optB88-vdW run on YCr4Cu3O12 in Im-3 finished: density of states within about 0.4 eV of the Fermi level = 0.479 states/eV per atom, spin polarisation near the Fermi level = 57.38 %, largest spin moment on one atom = 1.968 μB